{"compound": "Ge₂₆Sb₂₉Te₄₀Se₅ glass", "method": "r²SCAN with HSE06's shift", "remark": "a learned potential made the glass; this method failed a lab check: Tauc gap, between like materials", "calculated Tauc optical gap [eV]": 0.411}